Q: What does DFT-PBEsol give for LuCuO2 (R-3m, no. 166)?
A: The shear modulus (Hill average) is 37.88 GPa, the Young's modulus (Hill average) is 103.9 GPa, the elastic constant C11 is 197.0 GPa, the elastic constant C12 is 68.11 GPa and the elastic constant C13 is 103.1 GPa.